DFT results

The reaction [C4H6O2]H* + RuO4 → [C4H6O2]ORuO2(OH)* at a full inhibitor layer of butanoic acid (bound by nPrCOOH + OH* → C4H7O2* + H2O; 0.7 per nm²) on methylated amorphous SiO2 (a model of SiOCH), with 2.8 Si-CH3 and 1.4 OH per nm² (1.45 nm² cell, gas at 10 Pa) was studied in transition-state theory on HSE06-D3(BJ)//r²SCAN+rVV10 (remark: not checked against measurements; its electronic state is in doubt; one patch of a glass that a learned potential made; the slab may have a lower form; with estimated vibrations), where its Arrhenius activation energy referenced to the adsorbed state at 250 °C equals 0.89 eV, its log10 k_fwd (k_fwd in s⁻¹, adsorbed reactant) at 250 °C equals 3.6, its log10 of the rate constant of the reverse reaction in s⁻¹ at 250 °C equals -7.5 and its log10 of the forward turnover frequency in s⁻¹ at 250 °C, neglecting the reverse reaction equals -4.1.
Within B3LYP-D4/C-PCM, the second intermediate in the aqueous cleavage of the Si-N bond of Si(OH)3-N(SiH3)2 (a cluster model of silicon nitride) by water (helped by ethylenediamine) (3 further explicit waters, etchant at 1 mol/L, associative path; at this point: adduct) is found to have a silicon–nitrogen separation along the bond to the leaving group of 2.071 Å.
The etch step (*GeH)(*Si)2SiH + H2O(g) → (*GeH)(*Si)SiH(OH) + *SiH (H2O breaking the Si-Si back bond) on dimerized Si0.5Ge0.5(100)-(2×1) with all dimer atoms singly capped by hydrogen (scission of the 2.36 Å bond at the Si center initially coordinated by one H (1.49 Å), two Si (2.35, 2.36 Å) and one Ge (2.46 Å), 1.22 nm² cell) was studied in HSE06-D3(BJ)//r²SCAN+rVV10 with a ωB97M-V cluster correction (remark: not checked against measurements; one random arrangement of the alloy), where its adsorption energy ΔE_ads of the unreacted species (more negative = more strongly bound) equals -0.24 eV and its ΔE (separated reactants → product) equals -0.22 eV.
Within r2SCAN, a free-standing 0.8 nm thick (0001) film of MoP (space group P-6m2) (5 atomic layers, both faces Mo-terminated, with 5.5 Cl atoms/nm² adsorbed in an ordered layer on the top face) is found to have a Fermi-level DOS normalized per conductor atom of 1.09 states/(eV atom).
Within rev-vdW-DF2//r²SCAN+rVV10, the reaction Ru(chd)(CO)3 → C9H7O3Ru* + H* (by C-H scission; Ru(chd)(CO)3 = tricarbonyl(1,3-cyclohexadiene)ruthenium) at a full inhibitor layer of (dimethylamino)trimethylsilane (bound by SiMe3(NMe2) → SiC5H14N* + ½ H2; 1.9 per nm²) on clean (0001) facet of Ru (simulation cell cross-section 1.57 nm²) (remark: not checked against measurements; the inhibitors move aside, over an unknown barrier; the top may be a constrained point on the way into the layer) is found to have an energy of the transition state with respect to the separated reactants of 0.80 eV and an inhibitor-induced shift in transition-state energy (inhibited minus uninhibited surface, each at its best site) of 3.20 eV.
wurtzite GaN with Sc on 41.7% of the cation sites ((0001) film at 0% biaxial strain, one quasi-random Ga28Sc20N48 cell, single domain) was studied in LDA (remark: the same calculation in r2SCAN+rVV10 missed its lab check), where its d33,eff of a clamped film along the film normal equals 10.81 pm/V.
A Te substitutional in diamond-cubic germanium (space group #227) was studied in HSE06 (remark: an unsure finite-size correction; this method missed its lab check on levels), where its zero-phonon line (ZPL) for hole capture at q = +1 equals 0.53 eV, its relaxation energy E_rel (hole capture, initial charge +1) equals 0.14 eV, its mean energy of the phonons coupled to hole capture by a centre of charge +1 equals 25 meV, its lower bound to the Huang-Rhys S factor for hole capture at a centre in charge state +1 equals 5.4, its crossing-point barrier for nonradiative multiphonon hole capture by the center in charge state +1 equals 0.29 eV and its peak emission energy Eem for hole capture at charge +1 (if radiative) equals 0.40 eV.
The complex formed by the H interstitial and the N interstitial in baddeleyite-type hafnium oxide (spin state with total moment 1 μB for defect charge +1 and 0 μB for defect charge 0, metastable form of the defect at charge +1) was studied in DD-r²SCAN (remark: one charge is never the lowest (negative U); the host also self-traps holes; such values missed their lab check), where its Eem for hole capture at q = 0 (vertical, if radiative) equals 0.36 eV and its vertical hole photoionization energy of the defect in charge state +1 equals 3.73 eV.
Within a collision-limit estimate on CCSD(T)//PBE0-D3(BJ), the gas-phase reaction Ag(C5Me5) → Ag + C5Me5 (remark: not checked against measurements) is found to have an upper bound on log10(k∞/s⁻¹) at 200 °C of 3.0, an upper bound on log10(k∞/s⁻¹) at 300 °C of 5.5 and an upper bound on log10(k∞/s⁻¹) at 400 °C of 7.2.
Within PBEsol on r²SCAN geometries, an extra Cu atom in amorphous Ta3N5 (charge +2, Fermi level at mid-gap, mean over cells' lowest sites) (remark: not checked against measurements; a learned potential made the glass) is found to have a dissolution energy relative to bulk Cu of 0.01 eV and an E_sol (ref. free Cu atom) of -4.07 eV.
Within HISS, Cl on O's site in amorphous In-Ga-Zn oxide (In:Ga:Zn = 2:3:1) (at an O site originally bonded to Ga at 1.83 Å, In at 2.01 Å, In at 2.33 Å) (remark: a learned potential made the glass; not checked against measurements; one site in one model; the ion has left its site, so it's more like an interstitial near a neutral vacancy) is found to have a (+/-) thermodynamic transition level below the conduction band edge of 0.20 eV.
Within transition-state theory on HSE06-D3(BJ)//r²SCAN+rVV10 (no better than guessing on published processes), the initial uptake of MoO2Br2 with no inhibitor on Cu2O(100) with 5.6 bridging OH per nm² (a model of copper's native oxide) versus amorphous SiO2 with 4.1 OH per nm² (precursor at 10 Pa) (remark: r2SCAN+rVV10 missed its lab check on sticking probabilities; first steps on ideal surfaces, not a film's selectivity; one patch of a glass that a learned potential made; the limits are for a further step that takes 1 s or no time; the slab has a lower form; this approach missed its lab check on selectivity) is found to have a lower limit of the base-10 logarithm of the rate of uptake on oxidised Cu relative to that on SiO2 at 250 °C of 2.6, a lower limit of the base-10 logarithm of the rate of uptake on oxidised Cu relative to that on SiO2 at 400 °C of 2.9, a lower limit of the base-10 logarithm of the rate of uptake on oxidised Cu relative to that on SiO2 at 550 °C of 2.6, an upper limit of the common logarithm of the ratio of the uptake rate on oxidized copper to that on SiO2 at 250 °C of 4.6, an upper limit of the common logarithm of the ratio of the uptake rate on oxidized copper to that on SiO2 at 400 °C of 4.4 and an upper limit of the common logarithm of the ratio of the uptake rate on oxidized copper to that on SiO2 at 550 °C of 3.9.
Within rev-vdW-DF2//r²SCAN+rVV10, hexafluoroacetylacetone (enol) adsorbed on hydroxylated monoclinic ZrO2(-111), with 4.5 bridging OH per nm² (associative (non-dissociative) adsorption at 0.75 nm⁻²) (remark: not checked against measurements; at best metastable, as a reacted form is lower in r2SCAN+rVV10; a bond of the surface opens) is found to have an energy of adsorption, negative when adsorption is favorable of -1.28 eV.
Within ωB97M-V/SMD//B3LYP-D4, the second transition state in the aqueous cleavage of the Si-Si bond of Si(SiH3)2(OH)-SiH3 (a cluster model of silicon) by HO2⁻ (keeping its O-O bond) (3 further explicit waters, etchant at 1 mol/L, associative path; at this point: Si-Si breaks) is found to have a Si–Si(leaving group) Wiberg bond index of 0.06, an IAO partial charge of the central Si of 1.02 e and an IAO charge q(Si) of the leaving atom of -0.28 e.
Within r²SCAN-D4/SMD//B3LYP-D4 with 12 explicit outer waters, the aqueous ligand exchange [Ga(H2O)6]³⁺ + C4H2O4²⁻ → [Ga(C4H2O4)(H2O)4]⁺ + 2 H2O (ligand, in any protonation state: maleate) (remark: the same calculation in ωB97M-V/SMD missed its lab check; the method's mean absolute error on like measurements is 1.9 log units) is found to have a binding constant expressed as log10 K at 25 °C of 8.1.
The Li interstitial in alpha-gallium oxide (space group #167) (charge state +1, free-carrier scattering neglected, directionally averaged) was studied in r²SCAN + T-matrix and Boltzmann transport (remark: this method missed its lab check on dopants that give free carriers; the defect's scattering is probably a little low), where its n_defect for a 10% reduction in κL at room temperature equals 1.8e+20 cm^-3.
Within rev-vdW-DF2, CH3C adsorbed at the Ni-terminated (100) face of δ-Ni2Si, with axes b < a < c is found to have a shortest interfacial C–Ni bond, adsorbate C to surface Ni of 1.89 Å, a shortest interfacial C–Si bond, adsorbate C to surface Si of 1.90 Å, a d(C–C) in the adsorbate of 1.50 Å and a length of the longest C-H bond within the adsorbed species of 1.16 Å.
Within optB88-vdW//rev-vdW-DF2, adsorbed CH3OH on Sc–Si-terminated ScSi(010) (lattice constants ordered c < a < b) (remark: the same calculation in rev-vdW-DF2 missed its lab check on binding energies; the program warned about an electronic state) is found to have a Gibbs free energy change on adsorption (harmonic) at 200 °C and 10 Pa of 0.16 eV, a Gibbs free energy change on adsorption (harmonic) at 300 °C and 10 Pa of 0.39 eV and a Gibbs free energy change on adsorption (harmonic) at 400 °C and 10 Pa of 0.62 eV.
Within r²SCAN-D4//ωB97X-D3(BJ), the product complex of the vapor-phase ligand redistribution MoO2Cl2 + Si2H6 → MoH(O)2Cl + SiH3SiH2Cl (spin-zero state) (remark: not checked against measurements) is found to have a ΔH_298 with respect to the isolated reactants of 38.5 kJ mol⁻¹.
Within non-spin-polarized r²SCAN+rVV10//rev-vdW-DF2 in VASP, splitting of CH3CH2CHC* into CH3CHCHC* and H* on the TiSi(210) facet (remark: the same calculation in rev-vdW-DF2 missed its lab check; these minima needn't be the lowest) is found to have a forward energy barrier measured from the nearest reactant-side minimum along the reaction path of 0.361 eV and a reverse activation energy relative to the adjacent product-side local minimum of 0.038 eV.
gaseous Mo(NtBu)2(OH)2 (name: bis(tert-butylimido)dihydroxomolybdenum) was studied in binary-encounter-Bethe (BEB) theory on Hartree-Fock orbitals with an ωB97M-V threshold (remark: not checked against measurements; Hartree-Fock's electronic state may differ from DFT's), where its total electron-impact ionization cross section at 10 eV equals 0.221 Å², its total electron-impact ionization cross section at 12 eV equals 0.873 Å², its total electron-impact ionization cross section at 15 eV equals 2.88 Å², its total electron-impact ionization cross section at 20 eV equals 9.41 Å², its total electron-impact ionization cross section at 30 eV equals 19.7 Å² and its total electron-impact ionization cross section at 50 eV equals 28.9 Å².
The complex formed by Ga substituting for Si and a C self-interstitial in 4H-silicon carbide (4H polytype, charge +1, Cs symmetry, local vibrational mode: the only one, mainly a stretch of C-C) was studied in r2SCAN, where its harmonic vibrational frequency equals 1852 cm-1, its ω_harm (¹²C → ¹³C at the defect's C) equals 1815 cm-1 and its wavenumber ν̃ in the harmonic approximation (C-13 replacing one C-12 atom 1.25 Å away from the defect's C) equals 1817 cm-1.
Within HSE06 (relaxed in HSE06), one absorbed water molecule (undissociated or split into a hydroxyl pair) in an amorphous oxide with cation ratio In:Ga:Zn = 3:1:2 (at a site beside a void where it rests at charge 0 as two hydroxyls, with O bonded to Zn at 1.97 Å, Zn at 2.04 Å, In at 2.34 Å, and O bonded to Zn at 1.95 Å, Zn at 2.16 Å, In at 2.28 Å, Fermi level at the conduction band minimum, against water vapour) (remark: a learned potential made the glass; not checked against measurements, and a related check on crystals missed; without dispersion; one site in one model) is found to have a defect formation energy, q = 0 of -0.34 eV.
Cleavage on the (100) plane of CoSi2 (space group Fm-3m) (fluorite-type structure, cut between atomic planes 1.33 Å apart, with Co outermost on one side and Si on the other) was studied in r2SCAN (remark: r2SCAN probably overstates the clean faces' magnetism), where its unrelaxed E_sep (opening δ = 0.15 Å) equals 0.132 J m-2, its unrelaxed E_sep (opening δ = 0.3 Å) equals 0.455 J m-2, its unrelaxed E_sep (opening δ = 0.45 Å) equals 0.876 J m-2, its unrelaxed E_sep (opening δ = 0.6 Å) equals 1.333 J m-2, its unrelaxed E_sep (opening δ = 0.8 Å) equals 1.939 J m-2 and its unrelaxed E_sep (opening δ = 1.05 Å) equals 2.643 J m-2.